Within PET-MAD-S 1.6 (machine-learned potential), CaY$_2$Au$_2$AgIn$_3$ in Cm, no. 8 is found to have a bulk modulus K of 68 GPa.
Hg3GeO4 in P1 was studied in MACE-MPA-0+D3(BJ) (machine-learned potential), where its bulk modulus K equals 30 GPa.
Within PET-OMat-S (machine-learned potential), ScCuGe in P6$_3$/mmc, no. 194 is found to have a bulk modulus K of 96 GPa.
RuNiAl$_2$ in P4/mmm, no. 123 was studied in HSE12, where its bulk modulus K equals 195 GPa.
ordered Rb$_{0.5}$Na$_{2.5}$As in P3m1, no. 156 was studied in DFT (PBEsol), where its bulk modulus K equals 17 GPa.
HfPdNiGa in F$\bar{4}$3m, no. 216 was studied in DFT (PBEsol), where its bulk modulus K equals 176 GPa.
Ag$_2$CdSiSeTe$_3$ in P1, no. 1 (P1 order with 42% unlike pairs) was studied in PET-OMAD-S (machine-learned potential), where its bulk modulus K equals 47 GPa.
Within PET-OMAD-S (machine-learned potential), Al3In3Se2S4 in P1 is found to have a bulk modulus K of 35 GPa.
BaAlTe2F in P4/mmm (on the lattice of BaScTe2F) was studied in DFT (r2SCAN), where its bulk modulus K equals 35 GPa.
9R-BaSiO$_3$ was studied in hybrid DFT (HSE06), where its bulk modulus K equals 147 GPa.
ordered Sn$_{0.1875}$Ge$_{0.75}$Si$_{0.0625}$ in P3m1, no. 156 was studied in MACE-MPA-0 (machine-learned potential), where its bulk modulus K equals 64 GPa.
Experimentally, NiAl (Pm-3m) has a bulk modulus of 166 GPa. beta-NiAl was studied in EAM (force field), where its bulk modulus K equals 100 GPa.